DFT results

- surface decomposition of SiBr₂N(CH₃)₂* to SiBrN(CH₃)₂* + Br* on the Si termination of Mo₅Si₃(110): rev-vdW-DF2 stretched Si-Br bond length in the TS geometry (bond breaking) 2.83 Å, ν_imag of the transition state (magnitude, slab frozen) 71 cm⁻¹, transition-state net Bader charge of the adsorbate -0.43 e, zero-point energy contribution to the forward activation barrier -0.02 eV